Computed values

amorphous SiO<sub>2</sub> dried to 1.4 free OH per nm², with strained Si atoms exposed, BCl3 adsorbed, in-plane cell area 1.45 nm² | rev-vdW-DF2//r2SCAN+rVV10 (remark: not checked against measurements; one patch of a glass that a learned potential made; the slab has a lower form) | molecular adsorption energy (negative if bound) -0.46 eV
bare (111) face of copper, tetrakis(dimethylamido)hafnium adsorbed on a full inhibitor layer of butylamine (bound by BuNH2 → C4H10N* + ½ H2; 6.1 per nm²), in-plane cell area 1.48 nm² | optB88-vdW//r2SCAN+rVV10 (remark: not checked against measurements) | molecular adsorption energy (negative if bound) -0.65 eV
bare W(110), benzaldehyde adsorbed, 1.13 nm² cell | rev-vdW-DF2//r2SCAN+rVV10 (remark: this method missed its lab check on desorption) | molecular adsorption energy (negative if bound) -4.23 eV
amorphous Al<sub>2</sub>O<sub>3</sub> with 7.2 OH/nm², MoCl5 adsorbed on a full inhibitor layer of butyl(dimethylamino)dimethylsilane (bound by SiMe2(nBu)(NMe2) + H* → SiC6H15* + C2H7N; 2.7 per nm²), in-plane cell area 1.11 nm² | r2SCAN+rVV10 (remark: not checked against measurements; one patch of a glass that a learned potential made; the slab has a lower form) | molecular adsorption energy (negative if bound) -0.64 eV
β-Si<sub>3</sub>N<sub>4</sub>(0001) terminated with 6.0 Cl/nm² and 6.0 NH/nm², Mo(CO)6 adsorbed, in-plane cell area 1.50 nm² | rev-vdW-DF2//r2SCAN+rVV10 (remark: not checked against measurements) | molecular adsorption energy (negative if bound) -0.32 eV
bare (0001) face of ruthenium, (2,4-dimethylpentadienyl)(ethylcyclopentadienyl)ruthenium adsorbed on a full inhibitor layer of bis(dimethylamino)dimethylsilane (bound by SiMe2(NMe2)2 → SiC6H17N2* + ½ H2; 1.9 per nm²), in-plane cell area 1.57 nm² | rev-vdW-DF2//r2SCAN+rVV10 (remark: not checked against measurements) | molecular adsorption energy (negative if bound) -0.68 eV
amorphous HfO<sub>2</sub> with 6.7 OH/nm², dichlorobis(cyclopentadienyl)hafnium adsorbed on a full inhibitor layer of (dimethylamino)trimethylsilane (bound by SiMe3(NMe2) + H* → SiC3H9* + C2H7N; 2.5 per nm²), in-plane cell area 1.19 nm² | ωB97M-V//r2SCAN+rVV10 (remark: not checked against measurements; one patch of a glass that a learned potential made) | molecular adsorption energy (negative if bound) -0.95 eV
bare (110) face of molybdenum, Mo(CO)6 adsorbed on a full inhibitor layer of methanesulfonic acid (bound by MeSO3H → CH3SO3* + ½ H2; 5.9 per nm²), in-plane cell area 1.54 nm² | optB88-vdW//r2SCAN+rVV10 (remark: not checked against measurements) | molecular adsorption energy (negative if bound) -0.58 eV